{"formula": "monoclinic Pt₃SnS₃Se₅", "sg": "Pm", "case": "neutral S vacancy (V_S) (next to 1 Pt and 2 Sn), 24-atom cell, from the pure elements", "xc": "rVV10", "formation enthalpy [eV]": 1.61}